Calculated properties

1. near-interface oxygen vacancy in a-HfO2/a-In3GaZn2O8, 0.5 Å deep in the a-In3GaZn2O8 layer measured from interface 1, bonded to 1 Ga, 1 Hf and 1 Zn: TASK (remark: one site in one model; the glass itself may hold the carrier; a lower structure may be missing; the same calculation in HSE06 missed its lab check) E(+2/0) − E_V, with E_V of amorphous In3GaZn2O8 0.96 eV
2. near-interface oxygen vacancy in a-Al2O3/a-In3GaZn2O8, d = 5.4 Å from interface 1 into a-In3GaZn2O8, first shell 3 In / 1 Zn: r²SCAN (remark: one site in one model; one charge is only metastable; the glass itself may hold the carrier; not converged with the cell's size; a charge may be bound only by the small cell; the same calculation in HSE06 missed its lab check) E(+1/0) − E_V, with E_V of amorphous In3GaZn2O8 1.53 eV